DFT results

| Compound | Space group | Theory | CIE L* | CIELAB a* (+ red, − green) | b* value | Chroma (C*_ab) |
|---|---|---|---|---|---|---|
| orthorhombic InNi2Y2 | Cmmm, no. 65 | r2SCAN | 77 | 2 | 4 | 4 |